{"compound": "AlP", "space_group": "No. 216", "system": "calcium replacing aluminum at the intrinsic stacking fault on the (111) plane, net charge -1 e", "method": "r2SCAN (VASP)", "Bader charge on Ca at the site closest to the fault plane [e]": 1.4, "closest calcium–phosphorus contact at the position nearest the plane of the fault [Å]": 2.685, "off-center displacement of Ca at the site closest to the fault plane [Å]": 0.11, "Q_Bader(Ca), far from the fault [e]": 1.4, "smallest calcium–phosphorus separation well away from the fault [Å]": 2.676, "Ca off-site displacement (far from the fault plane) [Å]": 0.04}
{"compound": "monoclinic HfO2", "space_group": "P21/c", "system": "vacancy of Hf, net spin 1 μB at charge -1 and 0 μB at charge -2, in a metastable form at charge -2", "method": "DD-r2SCAN", "remark": "one charge is never the lowest (negative U); one vibration describes it poorly; the host also self-traps holes; such barriers missed their lab check, and real ones can be far lower", "E_b (Marcus), hole capture, q = -2 [eV]": 0.12}
{"compound": "O-deficient site (V_O) with added N close to the a-HfO₂/a-InGa₃Zn₂O₈ interface", "system": "2.0 Å into the a-HfO₂ from interface 1", "method": "HISS", "remark": "one site in one model; includes a wider rearrangement of the stack; the same calculation in HSE06 missed its lab check", "(+4/-1) charge transition level above the VBM of amorphous InGa₃Zn₂O₈ [eV]": 3.35}
{"compound": "amorphous phase of InGaZnO₄ (3 K/ps quench)", "system": "O atom (bonded to 1 In and 2 Ga; 2.63 Å from the defect) at interstitial H (charge -1; as H on metal; nearest metals Zn at 1.6 Å, Zn at 1.7 Å, Ga at 2.7 Å, In at 2.9 Å and In at 3.3 Å)", "method": "r2SCAN meta-GGA", "remark": "such values missed their lab check; a learned potential made the glass; usually not the lowest form at this charge", "¹⁷O quadrupolar coupling constant C_Q [MHz]": 5.69, "EFG asymmetry parameter η": 0.53}
{"compound": "single Fe atom on freestanding 1H-WSe₂ monolayer with an Se divacancy formed by removing the top and bottom Se atoms of one column", "system": "adsorption site, 79-atom periodic sheet", "method": "r2SCAN+rVV10", "HOMO level, with the atom-side vacuum level as zero [eV]": -4.42, "lowest unoccupied molecular orbital (LUMO) energy with respect to the vacuum on the atom's side of the sheet [eV]": -4.02}
{"compound": "Al", "space_group": "No. 225", "system": "cleavage fracture on a (111) plane decorated with Re_Al substitutional defects, Re areal density 3.63 nm⁻², i.e. 1 per 4 in-plane primitive cells, uncharged cell, interlayer spacing 2.30 Å at the cut", "method": "r2SCAN meta-GGA", "tensile stress across the cleavage plane when rigidly opened by 2.2 Å [GPa]": 3.03}
{"compound": "bare MgO(100) surface", "system": "reaction Mg* + Ga(CH3)3(g) → [1 Ga in Mg's place, with 1 CH3 adsorbed]* + Mg(CH3)2(g) at a top Mg atom (originally bonded to 5 O), in-plane supercell area: 1.41 nm2", "method": "rev-vdW-DF2//r2SCAN+rVV10", "remark": "not checked against measurements", "energy change of the conversion reaction [eV]": 2.69}
{"compound": "bare Cu(100) surface", "system": "etch step CH3Cl(g) → CH3 (on 2 Cu) + Cl (on 4 Cu) (CH3Cl breaking its C-Cl bond), in-plane supercell area: 1.01 nm2", "method": "r2SCAN+rVV10", "Cl-C separation at the saddle point (bond broken in the reaction) [Å]": 2.29, "lower limit of the imaginary vibrational frequency at the transition state [cm⁻¹]": 396}
{"compound": "splitting of the cyclic adsorbate CH₂CH₂CHCHCH into adsorbed CpH and one hydrogen adatom on the silicon-terminated (111) facet of NiSi₂", "method": "harmonic transition-state theory on r2SCAN+rVV10//rev-vdW-DF2", "remark": "the same calculation in rev-vdW-DF2 missed its lab check on barriers; the barrier may be too low, as DFT didn't follow the whole path", "log10(k_f/s⁻¹) at 200 °C": 3.9, "log10(k_f/s⁻¹) at 300 °C": 5.7, "log10(k_f/s⁻¹) at 400 °C": 7.0, "log10 k_b (s⁻¹ per site, unit coverages) at 300 °C": 5.3}
{"compound": "ordered Hf₀.₅Zr₀.₅O₂", "space_group": "No. 7", "system": "carbon–carbon complex (C_O–C_O), polar orthorhombic phase, Hf and Zr in alternate (001) planes, charge -2, at a 4-fold site of O and a 3-fold site of O, C1 symmetry", "method": "PBEsol at r2SCAN's lattice", "C-C bond distance at the defect site [Å]": 1.499}
{"compound": "non-polar orthorhombic (Pbcn) Hf0.5Zr0.5O2 with Mo on 12.5% of the cation sites and compensating vacancies on 6.25% of the cation sites", "system": "stress-free, one quasi-random Zr14Hf12Mo4O64 cell", "method": "r2SCAN meta-GGA", "remark": "not checked against measurements", "total energy relative to the ferroelectric orthorhombic phase (Pca21) [meV per formula unit]": -13.9}
{"compound": "adsorbed CH₂CHCHC on the Ru/Si-terminated (110) surface of CsCl-type RuSi", "method": "rev-vdW-DF2", "q_ads (Bader) [e]": -1.60, "work function shift on adsorption at 1 adsorbate per 0.97 nm² [eV]": -0.61, "maximum harmonic vibrational wavenumber of the adsorbate [cm⁻¹]": 3045}
{"compound": "H_fcc/Ru(0001) at θ_H = 1", "system": "intact adsorbed PH3, adsorbate coverage of 0.99 per nm²", "method": "r2SCAN on r2SCAN+rVV10 geometries", "work function Φ of the adsorbate/substrate system [eV]": 4.18}
{"compound": "Os", "space_group": "P63/mmc", "system": "free-standing 0.47 nm thick (10-10) film, 4 atomic layers, both faces Os-terminated and cut 0.79 Å above the next layer, 300 K, current along [1-210]", "method": "PBEsol on rescaled r2SCAN geometries", "remark": "not checked against measurements", "ballistic conductance per unit width G/W [G₀/nm]": 8.92, "G_ballistic/A [×10¹⁵ S/m²]": 1.46, "ballistic G/A as a fraction of the bulk value": 1.23, "CRTA conductivity divided by the bulk value at identical τ": 0.854}
{"compound": "AlN(10-10), with one NH2 on each top Al and one H on each top N", "system": "band of the N-H stretch of hydrogen-bonded NH bonded to three Al (one mode per cell) at the reacting site after the step N-H* + SiMe3(NMe2) → N-SiMe3* + HNMe2, 0.9 nm² cell", "method": "DFT (PBEsol)", "remark": "the product may have lower forms", "average bond length for the stretching mode [Å]": 1.049}
{"compound": "the reaction (Cp)* → cyclo[CCHCHCHCH]* + H* on Ni(111)", "method": "RPBE//rev-vdW-DF2", "remark": "not checked against measurements", "ΔE_rxn (species adsorbed separately) [eV]": 0.74}
{"compound": "α-quartz SiO2", "space_group": "P3221", "system": "N on O's site next to interstitial Cu, charge +1, spin 1/2, about C1 symmetry, nucleus: Si with 3 O at 1.60 to 1.64 Å and 1 N at 1.68 Å, 2.77 Å from the atom with the most spin, mean of 2 alike", "method": "r2SCAN on HSE06 geometries", "remark": "the isotropic part lacks core polarization", "isotropic ²⁹Si hyperfine parameter A_iso [MHz]": 15.7, "axial component b of the ²⁹Si hyperfine tensor (A∥ = a + 2b) [MHz]": -0.66}
{"compound": "rock salt AlN with Mg on 25% of the cation sites and Mo on 8.33% of the cation sites", "system": "stress-free, one quasi-random Al32Mg12Mo4N48 cell", "method": "r2SCAN+rVV10", "remark": "this method missed its lab check", "relative energy (wurtzite phase = 0) [meV per formula unit]": 80.8}
{"compound": "gas-phase electron-impact dissociative ionization Pt(PF₃)₃ + e⁻ → PF₃⁺ + Pt(PF₃)₂ + 2e⁻", "method": "PBE0-D3(BJ)//ωB97X-D3(BJ)", "remark": "not checked against measurements", "thermochemical threshold at 0 K [eV]": 12.63}
{"compound": "the reaction C2H5* → C2H4* + H* on Si-terminated CoSi2(111)", "method": "r2SCAN+rVV10//rev-vdW-DF2", "remark": "the same calculation in rev-vdW-DF2 missed its lab check; the barrier may be too low, as DFT didn't follow the whole path", "transition-state energy relative to the adsorbed reactant [eV]": 1.19}
{"compound": "Ir", "space_group": "No. 225", "system": "freestanding 1.16-nm-thick (100)-oriented thin film, 6 layers of atoms, upper face decorated with ordered fluorine adatoms (6.7 nm⁻²), J ∥ [011], T = 300 K", "method": "PBEsol on rescaled r2SCAN geometries", "remark": "not checked against measurements", "ballistic conductance per unit width G/W [G₀/nm]": 17.6, "G_ballistic/A [×10¹⁵ S/m²]": 1.18, "ballistic G/A as a fraction of the bulk value": 0.579, "CRTA conductivity divided by the bulk value at identical τ": 0.393, "ballistic conductance ratio G/G_clean (same crystallographic direction)": 0.681}
{"compound": "Si(100)-(2×1) with the dangling bond of every dimer atom saturated by one Cl", "system": "C atom (in C2H4O; bonded to 3 H and C) of reacted MeCHO (inserted into a surface Si-Si bond), adsorbate coverage of 0.85 per nm²", "method": "r2SCAN+rVV10", "remark": "other products may be lower", "r(C-H) [Å]": 1.09, "bond length d(C-C) [Å]": 1.51, "vertical distance above the highest heavy atom of the adsorbate-free surface [Å]": 0.9}
{"compound": "beta-Ga₂O₃", "space_group": "No. 12", "system": "arsenic-on-oxygen substitution, O site with 4 Ga ligands, mean bond length 2.01 Å, net spin moment 0 μB when the charge is +5 and 1 μB when it is +4", "method": "HISS", "remark": "it has rearranged away from the named sites; the same atoms are lower as another defect; one charge is never the lowest (negative U); an unsure charge correction; the host also self-traps holes; such barriers missed their lab check, and real ones can be far lower", "classical barrier for hole capture at charge state +4 (configuration-coordinate diagram) [eV]": 0.14}
{"compound": "the reaction Ni(EtCp)* → Ni* + (EtCp)* on Ni-terminated δ-Ni2Si(100) (axes b < a < c)", "method": "harmonic transition-state theory on optB88-vdW//rev-vdW-DF2", "remark": "the same calculation in rev-vdW-DF2 missed its lab check on barriers", "log10(k_f/s⁻¹) at 200 °C": 5.8, "log10(k_f/s⁻¹) at 300 °C": 7.1, "log10(k_f/s⁻¹) at 400 °C": 8.0, "log10 k_b (s⁻¹ per site, unit coverages) at 300 °C": 9.2}